Calculated properties

SnNa₁₅Ge₈P [Cmcm] | HSE | theoretical E_g (direct) 0.22 eV
NaAlF4 [P21/c] | HSE | theoretical E_g (direct) 9.40 eV | theoretical energy gap including spin-orbit interaction 9.40 eV
AuGe(PO4)2 [C2/m] | r²SCAN | V_zz at the Ge nucleus -2.78 ×10²¹ V/m² | EFG asymmetry (Ge) 0.82 | Ge quadrupolar coupling magnitude 13.2 MHz | highest ν_NQR(Ge) 2.07 MHz | V_zz at the P nucleus -1.88 ×10²¹ V/m² | EFG asymmetry (P) 0.20
Bi₄CuNiLa₂ [P4̄m2] | r2SCAN+rVV10 | DOS-weighted average of E − E_F over occupied Cu 3d states -3.25 eV | Bi 6s orbital occupancy per atom 1.7 | DOS-weighted average of E − E_F over occupied Bi 6s states -11.01 eV | Bi 6p orbital occupancy per atom 3.4 | DOS-weighted average of E − E_F over occupied Bi 6p states -2.70 eV
Ni₂Se [Cmcm] | r2SCAN+rVV10 | shear modulus μ 33.5 GPa | modulus of elasticity in tension 82.3 GPa | ν 0.23 | crystallographic density D_x 7.08 g/cm^3 | bulk modulus −V(∂P/∂V) 45.3 GPa | universal anisotropic index 1.8
CdBaCl₄ [P4/nbm] | r2SCAN+rVV10 | effective hole mass parallel to the ab plane 9.8 m_e | hole eff. mass (c direction) 4.6 m_e
Zn4OF6 [P42/nmc] | r²SCAN | dE_g/dP 40.8 meV/GPa | theoretical slope of E_g versus the natural logarithm of volume -4.18 eV | theoretical logarithmic volume derivative of the minimum direct bandgap -1.95 eV | bulk modulus −V(∂P/∂V) 103 GPa
IrTi [Amm2] | r²SCAN | Ti 3d orbital occupancy per atom 2.8 | DOS-weighted average of E − E_F over occupied Ti 3d states -2.78 eV | Ir 5d orbital occupancy per atom 8.0 | DOS-weighted average of E − E_F over occupied Ir 5d states -3.57 eV